Computed values

ScHBr2 (P63/mmc) by r²SCAN => volume per atom 20.2 Å3/atom
Ba8Cu6I2O15 (Fm-3m) by r2SCAN+U => volume per atom 16.5 Å3/atom